{"compound": "cubic MgZn7Se8", "space_group": "F-43m, no. 216", "system": "W dopant on a Zn site, ordered compound, not a random alloy, Wyckoff site 4b, 4 × Se at d_avg = 2.47 Å", "method": "r2SCAN meta-GGA", "remark": "this charge state isn't settled", "Bader charge of the W atom in charge state +1 [e]": 1.20}